Calculations on Li2BaSiS4 in I-42m (fixed Li2RaSiS4 cell) with optB86b-vdW yield a calculated direct band gap of 2.690 eV.
With r²SCAN+D4, we obtain for K2CaCl4 in C2/m a calculated direct band gap of 5.838 eV.
With r2SCAN, we obtain for Li3AgI4 in I-42m a calculated direct band gap of 3.827 eV.
With LDA, we obtain for Li2ClBr in R-3m a calculated direct band gap of 5.185 eV.